DFT results

Crystal; System; Theory; Remark; Result
hydroxylated rutile SnO2(110), with 4.7 terminal OH and 4.7 bridging OH per nm²; "surface Sn atom (bonded to 5 O, and to O of the adsorbate; 2.0 Å below the adsorbate-free surface's top heavy atom) beside the adsorbed product of the step OH* + CF3COOH → O2CCF3* + H2O, coverage 0.78 per nm²"; PBEsol ΔSCF on r2SCAN+rVV10 geometries; "its lab check passed, but had no case like this; the product may have lower forms"; Sn 3d5/2 binding energy shift relative to the substrate peak 0.28 eV
(111) facet of In2O3 in the bixbyite structure, hydroxylated to 3.4 bridging OH per nm²; "Sn atom (in C4H13N2OSn; bonded to O and 2 N, and to 2 O of the surface) of the adsorbed product of the step O-Sn(NMe2)3* + H2O → O-Sn(NMe2)2(OH)* + HNMe2 (earlier: Sn(NMe2)4 binds at O-H and loses NMe2 as HNMe2), coverage 0.56 × 10¹⁴ cm⁻²"; HSE06 ΔSCF on r2SCAN+rVV10 geometries; "not checked against measurements; the product may have lower forms"; Sn 3d5/2 binding-energy shift from the gas-phase Sn(NMe2)4 reference (Sn bonded to 4 N) -1.11 eV